Simulation summary

| Formula | Symmetry | Case | Method | Unit cell dimension a [Å] | c lattice constant [Å] | Mean dopant–neighbour distance over the 4 closest atoms [Å] | ΔV/V (per-atom volumes) [%] |
|---|---|---|---|---|---|---|---|
| ordered Sn0.125Ge0.625Si0.25 | R3m | Sb_Si defect (next to 1 Si and 3 Sn), with 25% antimony | DFT-PBE | 4.126 | 41.49 | 2.795 | 4.510 |